Simulation summary

Formula  Symmetry  Case  Method  Remark  Result
KRb3AuICl2  Pm, no. 6  -  MACE-MPA-0 (machine-learned potential)  -  V/N 40.6 Å3/atom
Ga2NAs  R3m, no. 160  under 12 GPa pressure  DFT-PBEsol  -  V/N 15.0 Å3/atom
KScO2  P63/mmc, no. 194  -  WC  -  theoretical E_g (direct) 4.243 eV
LaYPd2  Fm-3m  -  WC  -  DOS within ~0.2 eV of E_F 0.733 states/eV per atom; mean carrier speed at the Fermi energy 5.401 10⁵ m/s
Pt7Ni2  P-31m, no. 162  -  optB86b-vdW  doubtful: it includes the strain energy of another functional's geometry  E_form -0.03 eV per atom
YScCd  I4mm, no. 107  -  DFT-PBEsol  -  K_0 56 GPa
Ta4CuAg3Al4  P2/m  -  MACE-MPA-0 (machine-learned potential)  -  E_form -0.04 eV per atom
Zr2Zn3Ga  Pmm2, no. 25  -  DFT-PBEsol  -  V/N 16.7 Å3/atom